| Formula | Space group | System | Method | E_strain [meV/atom] | Mean in-plane stress (negative in compression) [GPa] |
|---|---|---|---|---|---|
| monoclinic GaAlO3 | Cm | +3% biaxial strain in the (100) plane | PET-OMat-S (machine-learned potential) | 14.09 | 7.008 |